DFT results

V2MnIr2Ru (space group I4mm, no. 107); DFT (PBEsol) (remark: doubtful: the cell and its end members may not have kept one structure); energy of mixing from V2MnRu3 and V2MnIr3 in the P4/mmm structure -4.276 meV/atom